Calculated properties

Task: estimate the rev-vdW-DF2 result for the reaction Ir(C2H4)2(Cp)* → Ir(C2H4)2* + (Cp)* on Ir(111) precovered with 3.7 NH per nm² (1.61 nm² cell) (remark: this method missed its lab check on clean surfaces' barriers; the layer has a lower arrangement that the search missed; the search may have missed a lower arrangement of the layer; a lower path, on which other bonds change too, may exist; the saddle is mainly another motion than the bond's breaking).
Answer: barrier height from the adsorbed reactant to the transition state 1.68 eV and apparent activation energy relative to the gas-phase reactant 0.74 eV

Task: estimate the optB88-vdW//rev-vdW-DF2 result for cyclo[C(CH₂CH₃)(SiCl)CHCHCHCH]* → cyclo[C(CH₂CH₃)(Si)CHCHCHCH]* + Cl* on Co/Si-terminated CoSi₂(110) (remark: the same calculation in rev-vdW-DF2 missed its lab check).
Answer: barrier height from the adsorbed reactant to the transition state 0.65 eV

Task: estimate the RPBE//rev-vdW-DF2 result for the reaction Al(dmap)Cl2* → Al(dmap)Cl* + Cl* on Al-terminated Ni2Al3(10-11) (dmap: 1-dimethylamino-2-propoxide).
Answer: barrier height from the adsorbed reactant to the transition state 0.08 eV and apparent activation energy relative to the gas-phase reactant -0.64 eV

Task: estimate the rev-vdW-DF2 result for the reaction Cu(hfac)(vtms)* → Cu(hfac)* + vtms* on Al-terminated θ-CuAl2(001) precovered with 1.6 CH3CH(CH2)CH3 per nm² (1.83 nm² cell, hfac: hexafluoroacetylacetonate, vtms: vinyltrimethylsilane, SiC5H12) (remark: this method missed its lab check on clean surfaces' barriers; the layer has a lower arrangement that the search missed; the barrier may be too high, as the path starts above the reactants' lowest state; the saddle has no imaginary mode on a rigid slab; the layer rearranges into a lower form than its reference).
Answer: barrier height from the adsorbed reactant to the transition state 1.00 eV and apparent activation energy relative to the gas-phase reactant -2.61 eV

Q: What does rev-vdW-DF2 give for the reaction MoH2Cp2* → MoH2(cyclo[CCHCHCHCH])(Cp)* + H* on Si-terminated tetragonal MoSi2(112) precovered with 19.4 Mo per nm² (1.65 nm² cell) (remark: this method missed its lab check on clean surfaces' barriers; an adsorbate's ring lies on the surface, and has nearly left its metal; an adsorbed state may be short-lived)?
A: The barrier height from the adsorbed reactant to the transition state is 0.41 eV.

Task: estimate the RPBE//rev-vdW-DF2 result for the reaction MoH2Cp2* → MoH2(Cp)* + (Cp)* on Mo(110) (remark: an adsorbate's ring lies on the surface, and has nearly left its metal; it probably has a faster way to split).
Answer: barrier height from the adsorbed reactant to the transition state 0.18 eV

Task: estimate the RPBE//rev-vdW-DF2 result for *Pt(C₂H₅)F₅ → *Pt(C₂H₄)F₅ + *H over Pt(111) (remark: further bonds break past the saddle).
Answer: barrier height from the adsorbed reactant to the transition state 1.36 eV

Task: estimate the r2SCAN+rVV10//rev-vdW-DF2 result for Rh(acac)3* → Rh(acac)2* + acac* on B-precovered Rh(111) (23.5 B/nm²) (1.57 nm² cell, acac: acetylacetonate) (remark: the same calculation in rev-vdW-DF2 missed its lab check on clean surfaces' barriers; the surface itself rearranges; the layer has a lower arrangement that the search missed; the energy of spin polarization is rev-vdW-DF2's; the search may have missed a lower arrangement of the layer; DFT didn't follow the whole path; the slab's lower magnetic state isn't used).
Answer: barrier height from the adsorbed reactant to the transition state 1.13 eV

Q: What does rev-vdW-DF2 give for the reaction HI* → H* + I* on Al-terminated γ-TiAl(110) precovered with 7.3 I per nm² (1.37 nm² cell) (remark: this method missed its lab check on clean surfaces' barriers; the surface itself rearranges; the layer rearranges into a lower form than its reference; the layer has a lower arrangement that the search missed; counts from the reactant's rearranged layer; the search may have missed a lower arrangement of the layer; may include a further rebuilding of the surface)?
A: The barrier height from the adsorbed reactant to the transition state is 0.45 eV.

Task: estimate the optB88-vdW//rev-vdW-DF2 result for the reaction Zr(CH₃C(CH₂)CH₃)F₃* → ZrF₃* + CH₃C(CH₂)CH₃* on Al-terminated D023-ZrAl₃(110) (remark: the same calculation in rev-vdW-DF2 missed its lab check).
Answer: barrier height from the adsorbed reactant to the transition state 1.31 eV

Q: What does rev-vdW-DF2 give for the reaction Ru(PhEt)(chd)* → Ru(cyclo[C(CHCH3)CHCHCHCHCH])(chd)* + H* on Ru(0001) precovered with 7.5 CO per nm² (1.59 nm² cell, PhEt: ethylbenzene, chd: 1,3-cyclohexadiene) (remark: this method missed its lab check on clean surfaces' barriers; the barrier may be too high, as the path starts above the reactants' lowest state)?
A: The barrier height from the adsorbed reactant to the transition state is 0.48 eV and the transition-state destabilization relative to the clean surface, both energies referenced to the gas (positive = less stable) is 0.17 eV.

Q: What does RPBE//rev-vdW-DF2 give for the surface step CpAlH2(a) → CpAlH(a) + H(a) on a RhAl(110) slab terminated by both Al and Rh (remark: an adsorbate's ring lies on the surface, and has nearly left its metal)?
A: The barrier height from the adsorbed reactant to the transition state is 0.06 eV.

Task: estimate the RPBE//rev-vdW-DF2 result for the reaction AlH(CH3)2* → AlH(CH3)* + CH3* on Al/Sc-terminated Al3Sc(111) precovered with 2.5 Me-amd per nm² (2.03 nm² cell, Me-amd: N,N'-dimethylacetamidinate) (remark: the barrier may be too high, as the path starts above the reactants' lowest state; the surface itself rearranges; the layer rearranges into a higher form than its reference, and a lower one may exist; the reactant is unbound in this method, so this means little; the top lies below the separated reactants or products).
Answer: barrier height from the adsorbed reactant to the transition state -0.74 eV

Q: What does r2SCAN+rVV10//rev-vdW-DF2 give for the elementary step CH₃N(CH₃)CH₂CHN(CH₃)CH₃* + * → CH₃N(CH₃)CHCH₂* + N(CH₃)₂* on Al-terminated NiAl(100) (remark: the same calculation in rev-vdW-DF2 missed its lab check)?
A: The barrier height from the adsorbed reactant to the transition state is 0.86 eV.

Q: What does r2SCAN+rVV10//rev-vdW-DF2 give for the reaction Ni(dmap)2* → Ni(dmap)* + dmap* on Ni/Si-terminated NiSi(111) precovered with 2.6 N(CH3)2 per nm² (1.54 nm² cell, dmap: 1-dimethylamino-2-propoxide) (remark: the same calculation in rev-vdW-DF2 missed its lab check on clean surfaces' barriers; the layer rearranges into a higher form than its reference, and a lower one may exist)?
A: The barrier height from the adsorbed reactant to the transition state is 0.30 eV.

Task: estimate the RPBE//rev-vdW-DF2 result for SiH₃OCH₃_ad → CH₃O_ad + SiH₃_ad on ZrSi₂(021) (Si-term., c < a < b) (remark: the reactant is unbound in this method, so this means little).
Answer: barrier height from the adsorbed reactant to the transition state 0.20 eV